* bare anatase TiO2(101), Mo atom (in F5Mo; bonded to 5 F, and to O of the surface) of reacted MoF6 (split into F5Mo (on O and Ti) and F (on Ti)), coverage 0.86 per nm²: r²SCAN on r²SCAN+rVV10 geometries (remark: other products may be lower; less sure, as electrons probably drifted into a level that the hole pulls down) net Bader charge of the core-ionized molybdenum atom, core-hole charge included 2.78 e, gain in QTAIM electron population of the adsorbate due to the core hole (exaggerates the charge transfer) 0.69
* a Si dangling bond (backed by three Si) with N in place of the Si near the interface of HfO2 on Si(001), 0.7 Å into the Si from interface 2, the lower (001) face of Si against HfO2: HISS (remark: one site in one model; not checked against measurements) passivation reaction energy (negative if exothermic) exchanging atoms with N2 molecules and Si (Fermi level at mid-gap of Si) -0.60 eV
* *CH2CH + *O → *C2H2 + *OH on Mo(111): harmonic transition-state theory on r²SCAN+rVV10//rev-vdW-DF2 (remark: the same calculation in rev-vdW-DF2 missed its lab check on barriers) log10(k_f/s⁻¹) at 200 °C, per site at unit coverages 2.7, log10(k_f/s⁻¹) at 300 °C, per site at unit coverages 4.5, log10(k_f/s⁻¹) at 400 °C, per site at unit coverages 5.8, log10 of the site-normalized backward rate constant in s⁻¹ at unit coverages, 300 °C 1.5
* an O vacancy near the interface of amorphous HfO2 on amorphous SiO2, 5.5 Å into the amorphous HfO2 from interface 1, total charge +2, reaction: H in the O vacancy + H on a nearby anion → the vacancy + H2: HSE06 + transition-state theory with a kT/h prefactor (remark: one path at one site in one model; the products have a lower arrangement; not checked against measurements) common logarithm of the zero-point-corrected back-reaction rate in s⁻¹ at 125 °C 9.1, common logarithm of the zero-point-corrected back-reaction rate in s⁻¹ at 400 °C 10.9
* HCHO* → HCO* + H* on Ir(111) precovered with 3.9 CH/nm², surface cell area 1.03 nm²: harmonic transition-state theory on r²SCAN+rVV10//rev-vdW-DF2 (remark: the same calculation in rev-vdW-DF2 missed its lab check on clean surfaces' barriers; the saddle is mainly another motion than the bond's breaking) log10(k_f/s⁻¹) at 200 °C 11.9, log10(k_f/s⁻¹) at 300 °C 12.0, log10(k_f/s⁻¹) at 400 °C 12.1, log10 of the site-normalized backward rate constant in s⁻¹ at unit coverages, 300 °C 5.0
* amorphous In-Zn-O with In:Zn = 1:2, In atom (bonded to 6 O; 3.49 Å from the defect) at interstitial H (charge -1; as a hydroxyl; nearest metals Zn at 2.5 Å, Zn at 2.5 Å, Zn at 2.6 Å, Zn at 2.6 Å and In at 2.7 Å): LAK on r²SCAN geometries (remark: such values missed their lab check, which had only other elements; a learned potential made the glass; it may ionize in a larger cell; metals trap two of the electrons, and in HSE06 such forms are almost never as stable as charge +1) ¹¹⁵In quadrupolar coupling constant C_Q 283 MHz
* the gas-phase reaction Ru(EtCp)2 + Si(OH)(NH2)3 → Ru(OSi(NH2)3)(EtCp) + EtCpH, second reactant: a molecular model of a silanol on nitride; surface modeled: silicon nitride; EtCpH: 1-ethylcyclopentadiene: ωB97X-D3(BJ) (remark: another of the model's groups binds in the highest saddle, which may lie too low) entropy of activation at 298 K and 1 bar (singlet pathway, from separated reactants) -200.6 J/(mol K), ΔZPVE from the separated reactants to the singlet TS -9.0 kJ mol⁻¹
* amorphous 3:1:2 indium-gallium-zinc oxide, Ga atom (bonded to 4 O; to 5 O without the defect; 2.29 Å from the defect) at an O vacancy (charge 0; the missing O was bonded to 2 In, 1 Ga and 1 Zn; nearest metals In at 1.5 Å, In at 1.7 Å, Ga at 2.3 Å, Zn at 2.9 Å and Ga at 3.4 Å): r²SCAN (remark: such values missed their lab check; a learned potential made the glass; includes a lasting rearrangement of the glass) C_Q(⁷¹Ga) 10.8 MHz, quadrupole asymmetry parameter η 0.59
* H-terminated Si(110) except at the reaction site, reaction BH3(g) → BH2* + H* (dissociative adsorption) at two bonded surface atoms (bare Ge and bare Ge), 1.25 nm² surface cell: RPBE//r²SCAN+rVV10 (remark: r2SCAN+rVV10 missed its lab check on barriers) E_a (relative to the adsorbed state) 0.15 eV, E_TS relative to separated reactants -0.54 eV, reverse barrier 0.33 eV
* pristine W(110), reaction Hf(OiPr)4 → C12H27HfO4* + H* (by C-H scission; Hf(OiPr)4 = tetraisopropoxohafnium) at a full inhibitor layer of butanethiol (bound by BuSH → C4H9* + S* + ½ H2; 2.7 per nm²), 1.48 nm² supercell: r²SCAN+rVV10 (remark: not checked against measurements; an unconfirmed saddle) E_TS relative to the separated reactants 0.46 eV, activation energy E_a referenced to the adsorbed state 1.45 eV, ΔE‡ shift of the TS level by the inhibitor (inhibited − uninhibited, best site on each) 3.81 eV
* [Cu(CN)(H2O)4]+ in aqueous media, square pyramidal, doublet, ligand bound by 1 C; ligand, in any protonation state: cyanide: ωB97M-V/SMD//B3LYP-D4 with no outer waters Cu–C(ligand) WBI 0.45, smallest Wiberg bond order among the Cu–OH2 bonds 0.06, maximum Cu–OH₂ Wiberg bond index 0.17
* a-Si3N4 slab terminated by NH2 (4.3 nm⁻²) and NH (4.3 nm⁻²), reaction N-H* + MoCl5 → N-MoCl4* + HCl at a full inhibitor layer of butanoic acid (bound by nPrCOOH + NH2* → C4H7O2* + NH3; 4.3 per nm²), at a gas pressure of 10 Pa, in a 1.16 nm² simulation cell: transition-state theory on r²SCAN+rVV10 (remark: not checked against measurements; from a constrained structure, not a true saddle; its edge-sharing tetrahedra may be unusually reactive; its electronic state is in doubt; one patch of a glass that a learned potential made; the slab has a lower form; with estimated vibrations) Arrhenius activation energy E_a with the adsorbed state as initial state, T = 400 °C 1.81 eV, log10(ν / s⁻¹) of the reaction out of the adsorbed state at 400 °C 10.7, log10 of the forward rate constant from the adsorbed state (s⁻¹) at 400 °C -2.9